{"formula": "HfO2", "sg": "Pca21", "case": "N on O's site next to N on O's site, in its lowest form at each charge", "xc": "DD-r²SCAN", "remark": "the supercell may bias an open shell's anisotropy; not checked against measurements", "rate of change of the formation energy with equibiaxial tensile strain in (001), charge +3, Fermi level at the top of the valence band [meV/%]": -256, "∂E_form/∂ε for [100] uniaxial loading with free lateral relaxation, tensile strain positive, charge +3, Fermi energy at the VBM [meV/%]": -133}
{"formula": "alpha-Al2O3", "sg": "R-3c", "case": "Cl on O's site next to Zr on Al's site, in its lowest form at each charge", "xc": "r2SCAN meta-GGA", "remark": "the supercell may bias an open shell's anisotropy; not checked against measurements", "rate of change of the formation energy with equibiaxial tensile strain in (001), charge +1, Fermi level at the top of the valence band [meV/%]": -555, "strain sensitivity of the defect formation energy under [100] uniaxial tensile stress, signed minimum over orientations (q = +1, Fermi level at VBM) [meV/%]": -222, "maximum strain derivative of the defect formation energy over orientations, uniaxial tension along [100], charge state +1, Fermi level at the VBM [meV/%]": -177}